DFT results

When Hf(10-10) (P63/mmc)/As2Te3(100) (C2/m) is calculated with r2SCAN+rVV10 with HSE06 band edges (remark: this method failed a lab check: a barrier's change between two metals on one substrate), the n-type SBH is 0.03 eV and the p-type SBH is 0.63 eV.
We ran r2SCAN+rVV10 on Si(111) (Fd-3m) with a Cr2AlC(0001) (P63/mmc) overlayer and found that its closest atomic contact across the interface is 2.28 Å.
When a Nb3Sb/AlGaN2(10-10) Schottky junction is calculated with r2SCAN with HSE06 band edges (remark: this method failed its lab check), the n-type SBH is 1.71 eV and the p-type SBH is 2.47 eV.
When Fd-3m Bi2Ir2O7(110) on F-43m ZnTe(110) is calculated with r2SCAN+rVV10 with HSE06 band edges (remark: this method failed a lab check: a barrier's change between two metals on one substrate), the n-type SBH is 0.81 eV and the p-type SBH is 1.22 eV.
We ran HSE06 with r2SCAN's spin-orbit shift on a bilayer with PtTeS on top of GaS and found that its theoretical band gap of GaS is 3.297 eV and its theoretical band gap of PtTeS is 1.230 eV.
When substitutional B on the Ge/Si site at the CoSi2(001)/Si0.5Ge0.5(001) interface (1.62×10¹⁴ per cm²) is calculated with HSE06 hybrid DFT (remark: another sort of site lies lower; the Fermi level reaches a band edge; an idealized interface; the same calculation in r2SCAN failed its lab check), the ΔφBn, doped minus clean interface is 0.35 eV.
When NiGe(212)/Ge(001) interface with In substituted for Ge (1.55×10¹⁴ per cm²) is calculated with HSE06 hybrid DFT (remark: the contact is strongly strained; an idealized interface; the same calculation in r2SCAN failed its lab check), the E(impurity at interface) − E(impurity in bulk Ge) is -1.07 eV, the E(solute at interface) − E(solute in bulk NiGe) is -0.47 eV and the relative solute energy in bulk NiGe (solute in bulk Ge taken as zero) is -0.61 eV.
We ran r2SCAN+rVV10 on Ag2ZnSiO4(010) (Pc) with a KNdTe2(10-11) (R-3m) overlayer and found that its W_sep is 0.88 J/m^2, its closest atomic contact across the interface is 2.36 Å and its interfacial dipole shift is -0.83 eV.
We ran r2SCAN+rVV10 on ZrO2(110) (Fm-3m) with a Cu6Sn5(100) (C2/c) overlayer (remark: this method failed a lab check: work of separation) and found that its W_sep is 0.84 J/m^2.
When substitutional P on the Si site at the C54-TiSi2(311)/Si(111) interface (1.3×10¹⁴ per cm²) is calculated with HSE06 hybrid DFT (remark: the contact is strongly strained; an idealized interface; the same calculation in r2SCAN failed its lab check), the ΔE vs. main interface site (Si site, Si interior) is 1.05 eV, the solute energy relative to the main interface site (Si site, third atomic layer on the Si side) is 0.59 eV, the total-energy difference for the dopant on an Si site in the first atomic plane of C54-phase TiSi2, referenced to the main interface site is 0.00 eV and the E(X_Si, bulk C54-TiSi2) − E(main interface site) is 0.23 eV.
We ran r2SCAN+rVV10 on NbN(100) (Fm-3m) with an Al2O3(01-12) (R-3c) overlayer (remark: this method missed its lab check) and found that its static εzz of the film (z along the normal) is 9.90.
When Fm-3m YH2(111) on R-3c AlF3(0001) is calculated with r2SCAN+rVV10, the closest atomic contact across the interface is 2.24 Å and the interfacial dipole shift is -3.40 eV.
When the Ir(111)/Sr-terminated SrZrO3(101) (orthorhombic perovskite type) interface is calculated with r2SCAN+rVV10 with HSE06 band edges, the n-type SBH is 2.32 eV.
When a Ti3Pd5/diamond(111) Schottky junction is calculated with r2SCAN meta-GGA, the areal energy density of the interface is 2.40 J/m^2.
We ran r2SCAN+rVV10 with HSE06 band edges on the Lu2O3(100) (Ia-3)/Ba2HfS4(001) (I4/mmm) heterointerface and found that its valence band lineup (Lu2O3 measured from Ba2HfS4) is -1.21 eV and its conduction band lineup (Lu2O3 measured from Ba2HfS4) is 2.89 eV.
When a Pt/CdSe(10-10) Schottky junction is calculated with r2SCAN with HSE06 band edges (remark: this method failed a lab check: a barrier's change between two contacts on one III–V crystal; this method failed a lab check: a barrier's change between two nitrides or other such compounds on Si or Ge), the n-type SBH is 0.15 eV and the p-type SBH is 1.26 eV. Experiment gives Pt on CdSe a Schottky barrier for electrons of 0.37 eV (298 K, vacuum-cleaved surface, photoresponse).